Computed values

crystal  space group  system  method  remark  result
8H-silicon carbide  P6_3mc  (0001) plane strained biaxially by +1%, remaining dimensions unchanged  PET-OMat-S (machine-learned potential)  -  strain energy 3.688 meV atom⁻¹; mean in-plane stress σ_∥ (positive = tensile) 5.500 GPa
cadmium cyanamide (CdCN2)  I-42d  biaxial ε_∥ = -1.5%, (100) plane  GGA-PBEsol  -  strain energy 1.437 meV atom⁻¹; mean in-plane stress σ_∥ (positive = tensile) -0.906 GPa
B2NP  Pmc2_1  (100) plane strained biaxially by -3.6%, remaining dimensions unchanged  GGA-PBEsol  -  strain energy 49.83 meV atom⁻¹; mean in-plane stress σ_∥ (positive = tensile) -27.64 GPa
Zn2Be2TeSe3  Pm  biaxial ε_∥ = +1%, (100) plane  r2SCAN+SOC  -  strain energy 1.912 meV atom⁻¹; mean in-plane stress σ_∥ (positive = tensile) 1.420 GPa
cubic magnesium silicide  -  uniaxially strained by -2.4% along [001]  PET-MAD-S 1.6 (machine-learned potential)  -  strain energy 4.749 meV atom⁻¹; σ (uniaxial, tension positive) -3.008 GPa
Al2GaP2Sb  I-4m2  biaxial ε_∥ = +3%, (001) plane  MS2  -  strain energy 14.51 meV atom⁻¹; mean in-plane stress σ_∥ (positive = tensile) 3.176 GPa
wurtzite cadmium sulphide  P6_3mc  uniaxially strained by +1% along [0001]  SCAN  -  strain energy 0.513 meV atom⁻¹; σ (uniaxial, tension positive) 0.690 GPa
Pb2AuNi  P-3m1  biaxial ε_∥ = -2.4%, (10-10) plane  r²SCAN  doubtful  strain energy 9.769 meV atom⁻¹
zinc-blende gallium antimonide  F-43m  biaxial ε_∥ = +1.2%, (111) plane  LDA  -  strain energy 2.890 meV atom⁻¹; mean in-plane stress σ_∥ (positive = tensile) 1.368 GPa
Rb2PdHg2Cl8  C2/m  +2.25% shear strain between [010] and [001]  r2SCAN+SOC  -  strain energy 0.185 meV atom⁻¹; τ_shear 0.094 GPa
PbSrNa2Cl6  R3  strained +1.12% in shear between [11-20] and [1-100]  GGA-PBEsol  -  strain energy 0.079 meV atom⁻¹; τ_shear 0.080 GPa
ordered Cd0.5Zn0.5Se  R3m  biaxial ε_∥ = -1%, (0001) plane  GGA-PBEsol  -  strain energy 1.833 meV atom⁻¹; mean in-plane stress σ_∥ (positive = tensile) -1.002 GPa
chalcopyrite zinc tin arsenide  -  biaxial ε_∥ = +1%, (001) plane  LDA  -  strain energy 1.388 meV atom⁻¹; mean in-plane stress σ_∥ (positive = tensile) 0.914 GPa
TiNH  F-43m  strained +1.5% in shear between [001] and [110]  LDA  -  strain energy -1.195 meV atom⁻¹; τ_shear -0.268 GPa
AlGaBeSe4  I-4  (001) plane strained biaxially by +1.6%, remaining dimensions unchanged  PET-OMAD-S (machine-learned potential)  -  strain energy 3.562 meV atom⁻¹; mean in-plane stress σ_∥ (positive = tensile) 1.572 GPa
AlPd2Mg2  Immm  uniaxially strained by +0.5% along [001]  EAM (force field)  doubtful: it relaxed to a cell whose proportions differ from the given one's by over 8%  strain energy 0.089 meV atom⁻¹; σ (uniaxial, tension positive) 0.305 GPa